Calculated properties

Pb2LaS3 (space group P-3m1) was studied in WC, where its density of states within about 0.2 eV of the Fermi level equals 0.588 states/eV per atom. Cs₄RbCuO₂S (space group P4/mmm, #123) was studied in GGA-PBEsol (remark: doubtful), where its mean electronic relative permittivity equals 3.602 and its long-wavelength refractive index (mean over directions) equals 1.898. Within HSE, Ti2Ag2NiCuZn2 (space group P-4m2) is found to have a formation energy of 0.0 eV per atom. Within r²SCAN, AgAuSn₈ (space group C222, #21) (-2% biaxial strain parallel to (100)) is found to have a volume of 25 Å³ per atom.